Computed values

Within DFT-HSE06, a substitutional Y impurity at the In site (Y_In) in indium bismuthide in P4/nmm (1-in-16 replacement) is found to have a density of states within about 0.4 eV of the Fermi energy of 0.302 states/eV per atom.

Within DFT-r2SCAN, Pt3Cu2Al10 in C2/m (remark: doubtful) is found to have a density of states within about 0.4 eV of the Fermi energy of 0.345 states/eV per atom.

The neutral Cu vacancy (V_Cu) (4-fold site) in Ca2LaCu4Si4 in Immm (periodic cell with 33 atoms) was studied in DFT-r2SCAN, where its average nearest-neighbor outward relaxation at the defect site equals 0.001 Å and its largest host-atom relaxation distance equals 0.094 Å.

Within DFT-PBEsol, the (11-20) surface plane of lutetium oxyselenide in P6_3/mmc (5.6 Å slab) is found to have a specific surface energy of 1.17 J m-2.

Within DFT (LDA), ZrTiB4 in P6/mmm is found to have a density of states within about 0.4 eV of the Fermi energy of 0.130 states/eV per atom.

A substitutional Al impurity at the Sn site (Al_Sn) in SiSn in Pmna (1-in-16 replacement) was studied in DFT-PBEsol, where its density of states within about 0.4 eV of the Fermi energy equals 0.127 states/eV per atom.

Within rev-vdW-DF2, the neutral Pt vacancy (V_Pt) (site 4 of 4) in Pt4S6SeTe in P3m1 (periodic cell with 36 atoms) is found to have a density of states within about 0.4 eV of the Fermi energy of 0.332 states/eV per atom.

Sc4AuGa3 in P4/mmm was studied in DFT-r2SCAN, where its lattice constant a equals 3.365 Å, its unit-cell edge length c equals 13.35 Å, its mass density equals 6.438 g/cm3, its nearest-neighbor distance averaged over all atoms equals 2.902 Å and its minimum interatomic distance equals 2.894 Å.